First-principles data

formula & method & remark & result \\
\hline
adsorbed CH$_2$C(CH)NCCHN on Co/Si-terminated CoSi$_2$(110) & rev-vdW-DF2 & - & smallest bond length between C of the adsorbate and Si of the surface 1.86 Å; smallest bond length between C of the adsorbate and Co of the surface 1.97 Å; smallest bond length between N of the adsorbate and Si of the surface 1.76 Å; smallest bond length between N of the adsorbate and Co of the surface 2.06 Å; maximum C–C bond distance in the adsorbate 1.48 Å; longest carbon-nitrogen bond length in the adsorbate 1.43 Å \\
CHCHCCHCHCHC on the Ni/Si-terminated NiSi(010) surface (b < a < c setting) & rev-vdW-DF2 & the surface itself rearranges & smallest bond length between C of the adsorbate and Si of the surface 1.85 Å; smallest bond length between C of the adsorbate and Ni of the surface 2.07 Å; maximum C–C bond distance in the adsorbate 1.45 Å \\
CCHCHCCHC(ads) on the mixed Mo–Si termination of tetragonal MoSi$_2$(110) & rev-vdW-DF2 & - & smallest bond length between C of the adsorbate and Si of the surface 1.85 Å; smallest bond length between C of the adsorbate and Mo of the surface 2.27 Å; maximum C–C bond distance in the adsorbate 1.46 Å; internal C-H bond length of the adsorbate 1.10 Å \\